First-principles data

Y impurity in the Σ5 (001) twist GB of bcc Mo, 0.99 nm² per solute atom; PBEsol (remark: the same calculation in r2SCAN missed its lab check); solute binding energy at the most stable site relative to a substitutional site in bulk Mo, negative if bound: -1.08 eV
Zr impurity at the coincidence interface of (110)-oriented Mo and (0001)-oriented Ru, substitutional solute on the most compressed Mo site, one solute atom per 1.05 nm² of interface, 15:16 surface-cell coincidence, in-plane rotation of 24.7°, in-plane strains of 3% and 0.9% in Ru; r2SCAN (remark: not checked against measurements; an idealized interface, with no sites tried inside the Ru); energy change on moving the solute from a substitutional site in bulk Mo to the segregation site: -0.14 eV
Fe at the Mo(110)/TiN(111) coincidence interface with Ti-terminated TiN, 0.98 nm² of interface per solute atom, surface cell ratio 14:13, relative rotation 0.8°, residual TiN strain 0.2% / -2.7%; PBEsol (remark: not checked against measurements; an idealized interface, with no sites tried inside the TiN); solute binding energy at the most stable site relative to a substitutional site in bulk Mo, negative if bound: -0.19 eV
P at the coincidence interface of Mo(110) with N-terminated WC-type TaN(0001), one solute atom per 1.05 nm², matched at 15:14 surface cells, rotated by 0.4°, TaN strained by 1.4% and -0.7%; r2SCAN (remark: not checked against measurements; an idealized interface, with no sites tried inside the TaN); solute binding energy at the most stable site relative to a substitutional site in bulk Mo, negative if bound: -0.58 eV